DFT results

Rb$_{2}$P$_{2}$S$_{6}$ (Immm)
functional: r²SCAN
r2SCAN gap without the coupling: 2.01 eV

SrZnSbF (P4/nmm)
functional: r²SCAN
r2SCAN gap without the coupling: 0.17 eV